Task: estimate the r2SCAN result for Hf substituting for La in LaAuS2 in C2/m (1 in 9).
Answer: cell length a 7.433 Å, lattice parameter b 4.451 Å, c 7.100 Å, ⟨d⟩ from the doped site to its 6 NNs 2.590 Å and per-atom volume change ΔV/V0 -4.149 %

Q: What does r2SCAN give for the Zn_In defect in Ba₂Mg₄InGa₃ in P-4m2 (sublattice concentration 1/4)?
A: The cell length a is 4.801 Å, the c is 11.62 Å, the ⟨d⟩ from the doped site to its 4 NNs is 2.758 Å and the per-atom volume change ΔV/V0 is -0.640 %.

Task: estimate the r2SCAN result for the As_Co defect in B2 CoGa in Pm-3m (sublattice concentration 1/16).
Answer: cell length a 2.890 Å and ⟨d⟩ from the doped site to its 8 NNs 2.657 Å

Q: What does r2SCAN give for the Fe_In defect (site 4 of 4) in In₂BAs₃ in P3m1 (sublattice concentration 1/16)?
A: The cell length a is 3.990 Å, the c is 20.09 Å, the ⟨d⟩ from the doped site to its 4 NNs is 2.358 Å and the per-atom volume change ΔV/V0 is -1.879 %.

Task: estimate the r2SCAN result for the O_B defect in hP16-WB₃ (sublattice concentration 1/36).
Answer: cell length a 5.222 Å, c 6.273 Å and per-atom volume change ΔV/V0 0.816 %

Task: estimate the r²SCAN+D3(BJ) result for the S_Se defect (site 5 of 5) in Hf₂ZrSn₂Se₁₀ in P-3m1 (sublattice concentration 1/30).
Answer: cell length a 3.782 Å, c 31.05 Å, ⟨d⟩ from the doped site to its 3 NNs 2.550 Å and per-atom volume change ΔV/V0 -0.340 %

Task: estimate the r²SCAN+D3(BJ) result for Br substituting for Cl in ZrICl in C2/m (12.5% Br).
Answer: cell length a 14.93 Å, lattice parameter b 3.580 Å, c 6.416 Å, ⟨d⟩ from the doped site to its 3 NNs 2.812 Å and per-atom volume change ΔV/V0 1.076 %

Q: What does HSE06 give for Cs2LiCoC6N6 in Fm-3m?
A: The cell length a is 10.53 Å.

Q: What does r2SCAN give for Y₁₀Sn₃As₃ in P-62m?
A: The cell length a is 8.733 Å and the c is 6.386 Å.

Task: estimate the r2SCAN result for Ag substituting for Pb in pyrite-type PbO2 in Pa-3 (1 in 8).
Answer: cell length a 5.335 Å, ⟨d⟩ from the doped site to its 6 NNs 2.113 Å and per-atom volume change ΔV/V0 -1.777 %

Q: What does r2SCAN give for Ag₂Ga₂STe₃ in C2?
A: The cell length a is 13.03 Å, the lattice parameter b is 6.287 Å and the c is 6.143 Å.

Task: estimate the r2SCAN result for the Pb_Zn defect in chalcopyrite-type ZnGeP₂ (sublattice concentration 1/8).
Answer: cell length a 5.522 Å, c 10.82 Å, ⟨d⟩ from the doped site to its 4 NNs 2.706 Å and per-atom volume change ΔV/V0 3.569 %

Q: What does r2SCAN give for Na substituting for Ti (site 3 of 3) in Ti5Al2C3 in R-3m (1 in 20)?
A: The cell length a is 3.070 Å, the c is 49.06 Å, the ⟨d⟩ from the doped site to its 3 NNs is 2.341 Å and the per-atom volume change ΔV/V0 is 1.562 %.

Task: estimate the r2SCAN result for Ti substituting for V in ZrV2O7 in Pa-3 (1 in 8).
Answer: cell length a 8.954 Å, ⟨d⟩ from the doped site to its 4 NNs 1.803 Å and per-atom volume change ΔV/V0 0.903 %

Q: What does r2SCAN give for the Bi_Cd defect in Cd₂Sn₂PSb₃ in C2 (x_Bi = 12.5%)?
A: The cell length a is 14.06 Å, the lattice parameter b is 6.515 Å, the c is 6.417 Å, the ⟨d⟩ from the doped site to its 4 NNs is 2.988 Å and the per-atom volume change ΔV/V0 is 2.361 %.

Task: estimate the r2SCAN result for V₇Sn in I4/mmm.
Answer: cell length a 4.302 Å, c 12.29 Å, volumetric mass density 6.940 g/cc, ⟨dNN⟩ 2.590 Å and shortest interatomic distance 2.540 Å

Task: estimate the r2SCAN result for TiV₂MoO₆ in R3 (remark: doubtful).
Answer: cell length a 5.033 Å and c 14.33 Å

Q: What does r2SCAN give for the Fe_Ni defect in Ti₃Ni in Imm2 (sublattice concentration 1/9)?
A: The cell length a is 2.905 Å, the lattice parameter b is 8.893 Å, the c is 4.762 Å, the ⟨d⟩ from the doped site to its 6 NNs is 2.519 Å and the per-atom volume change ΔV/V0 is 0.032 %.

Task: estimate the r2SCAN result for Au substituting for Ag in MgAg2SiTe4 in I-42m (1 in 8).
Answer: cell length a 6.319 Å, c 12.50 Å, ⟨d⟩ from the doped site to its 4 NNs 2.736 Å and per-atom volume change ΔV/V0 -0.278 %

Q: What does r2SCAN give for the Zn_Ga defect (site 2 of 3) in HfRh₄Ga₃ in P4/mmm (sublattice concentration 1/12)?
A: The cell length a is 4.201 Å, the c is 6.517 Å, the ⟨d⟩ from the doped site to its 14 NNs is 2.870 Å and the per-atom volume change ΔV/V0 is -0.223 %.

Task: estimate the HSE06 result for RbSnCl₃ in P2₁/m.
Answer: cell length a 5.905 Å, lattice parameter b 7.359 Å, c 8.518 Å, volumetric mass density 2.920 g/cc, ⟨dNN⟩ 2.693 Å and cell angle beta (conventional cell) 107.4 deg

Task: estimate the HSE06 result for Rb₂InBiI₆ in R3.
Answer: cell length a 8.849 Å and c 22.12 Å

Q: What does r2SCAN give for CoS2Cl2 in C2/m?
A: The cell length a is 5.873 Å, the lattice parameter b is 10.13 Å, the c is 7.434 Å, the volumetric mass density is 3.089 g/cc, the ⟨dNN⟩ is 2.157 Å and the cell angle beta (conventional cell) is 109.5 deg.

Task: estimate the r2SCAN result for the Zr_Y defect (site 1 of 2) in Y₃Sc₂InN₆ in C2/m (sublattice concentration 1/9).
Answer: cell length a 10.53 Å, lattice parameter b 4.739 Å, c 6.649 Å, ⟨d⟩ from the doped site to its 6 NNs 2.262 Å and per-atom volume change ΔV/V0 -1.355 %

Task: estimate the r2SCAN result for Te substituting for As in CsMg4P2As in P4/mmm (1 in 4).
Answer: cell length a 4.428 Å, c 10.78 Å, ⟨d⟩ from the doped site to its 8 NNs 2.981 Å and per-atom volume change ΔV/V0 2.079 %

Q: What does PBEsol give for the Al_Fe defect in Sc₂FeS₄ in I4₁/amd (sublattice concentration 1/4)?
A: The cell length a is 7.307 Å, the c is 10.33 Å, the ⟨d⟩ from the doped site to its 4 NNs is 2.277 Å and the per-atom volume change ΔV/V0 is 0.022 %.

Task: estimate the r2SCAN result for Hg substituting for Al (site 1 of 5) in TiAl3 in I4/mmm (4.17% Hg).
Answer: cell length a 3.862 Å, c 33.82 Å, ⟨d⟩ from the doped site to its 12 NNs 2.818 Å and per-atom volume change ΔV/V0 1.078 %

Task: estimate the r²SCAN+rVV10 result for WMoSe4 in R3m.
Answer: cell length a 3.305 Å and c 39.34 Å

Q: What does r2SCAN give for the Zn_Cu defect in BeCu₂SiTe₄ in I-42m (sublattice concentration 1/8)?
A: The cell length a is 5.864 Å, the c is 11.86 Å, the ⟨d⟩ from the doped site to its 4 NNs is 2.622 Å and the per-atom volume change ΔV/V0 is 1.492 %.

Q: What does r2SCAN give for the In_Cu defect in SrCu₃O₄ in Pm-3n (sublattice concentration 1/12)?
A: The cell length a is 5.714 Å, the ⟨d⟩ from the doped site to its 4 NNs is 2.147 Å and the per-atom volume change ΔV/V0 is 2.678 %.

Task: estimate the r2SCAN result for Te substituting for Se in Y2Ga2Se in R-3m (1 in 7).
Answer: cell length a 4.122 Å, c 23.05 Å, ⟨d⟩ from the doped site to its 6 NNs 3.050 Å and per-atom volume change ΔV/V0 1.335 %

Q: What does r2SCAN give for ScZrNi₂ in Fm-3m?
A: The cell length a is 6.346 Å.